Calculated properties

| crystal | symmetry | theory | formation enthalpy [eV atom⁻¹] | measured |
|---|---|---|---|---|
| CrMnP | Pnma, #62 | r2SCAN | -0.49 | - |
| BaSeO4 | P2_1/c, #14 | r2SCAN | -1.87 | BaSeO4 (orthorhombic, Pnma): formation enthalpy -1145 kJ/mol |
| La6PdAl2 | P-62m | r2SCAN | -0.36 | - |
| Sc3AgS | Pnma, #62 | r2SCAN | -0.95 | - |
| La6Rh2O | P2_1/c, #14 | r2SCAN | -1.07 | - |
| Cu2PtO4 | C2/m, #12 | r2SCAN+U | -0.67 | - |
| Sc3Cu2Zn4 | C2/m, #12 | r2SCAN | -0.34 | - |
| SrNiAl3 | Pnma | r2SCAN | -0.40 | - |